DFT results

When Lu on Hf's site next to Zr on Hf's site in monoclinic HfO2 (P21/c) (charge 0, spin 1/2, about C1 symmetry, nucleus: O with 3 Hf at 2.04 to 2.20 Å, 2.69 Å from the atom with the most spin) is calculated with r2SCAN on HSE06 geometries (remark: in a test radical the isotropic part was over 25% off the all-electron value), the Fermi contact hyperfine coupling a_iso of ¹⁷O is -14.4 MHz and the anisotropic part b of the ¹⁷O hyperfine interaction (A∥ = a_iso + 2b) is -13.1 MHz.